r2SCAN+rVV10 run on amorphous Al2O3 with 7.2 OH/nm², reaction MoF6 → MoF5* + F* at a full inhibitor layer of ethanol (bound by EtOH + OH* → C2H5O* + H2O; 5.4 per nm²), less one molecule per cell,, lateral cell area: 1.11 nm² (remark: not checked against measurements; one patch of a glass that a learned potential made; the inhibitors move aside, over an unknown barrier; the slab has a lower form) finished: transition-state destabilization by the inhibitor (positive if raised), inhibited minus uninhibited surface at their respective best sites = 1.40 eV